Calculated properties

HSE06 hybrid DFT run on gallium nitride (GaN), F_i, charge 0, spin 1/2, about Cs symmetry, nucleus: Ga with 4 N at 1.95 Å, 1.95 Å from the atom with the most spin, mean of 2 alike (remark: this charge is never the stable one; the isotropic part lacks core polarization) finished: ⁶⁹Ga isotropic hyperfine coupling = -70.8 MHz, b(⁶⁹Ga) (axial hf term, A∥ = a + 2b) = -1.72 MHz